Simulation summary

PET-OMat-S (machine-learned potential) gives HfCoIrSi2 (Cmme) a mean atomic volume of 14.5 A^3/atom.